Computed values

According to vdW-DF2, In2CoAu3Sn3 (P3m1) (on the lattice of In2AgAu3Sn3) (remark: doubtful) has a spin polarization near EF of -46.42 %.